DFT results

We ran r2SCAN-D4/SMD//B3LYP-D4 on the aqueous cleavage of the Si-Si bond of Si(SiH3)2(OH)-SiH3 (a cluster model of silicon) by NH2O⁻ (3 further explicit waters, etchant at 1 mol/L, associative path) (remark: this method missed its lab check) and found that its Gibbs free energy of the product complex relative to the separated reactants at 25 °C is -87.7 kJ mol⁻¹.
When cleavage of the Si–C bond in SiF3-CH3, a molecular model of low-k organosilicate glass, by the NH2O⁻ ion in water (associative pathway, 3 additional explicit waters, etchant concentration 1 mol/L) is calculated with ωB97M-V/C-PCM//B3LYP-D4 (remark: this method missed its lab check), the Gibbs free energy of the product complex relative to the separated reactants at 25 °C is -151.9 kJ mol⁻¹.
When the aqueous GeCl(OH)2-OGeH3 + H2O2 reaction (Ge–O cleaved, etchant O–O bond preserved, GeO2 cluster model) (associative pathway, 3 additional explicit waters, etchant concentration 1 mol/L) is calculated with PBE0-D3(BJ)/SMD//B3LYP-D4 (remark: this method missed its lab check), the Gibbs free energy of the product complex relative to the separated reactants at 25 °C is 35.9 kJ mol⁻¹.
When the wet-etch step in which aqueous F⁻ with NH4⁺ cleaves the Si-Si bond of Si(SiH3)(OH)2-SiH3 (cluster model of Si) (extra explicit H2O: 3, etchant: 1 mol/L, preassociated, mechanism: associative) is calculated with LC-ωPBE-D3(BJ)/SMD//B3LYP-D4 (remark: this method missed its lab check), the Gibbs free energy of the product complex relative to the separated reactants at 25 °C is -75.1 kJ mol⁻¹.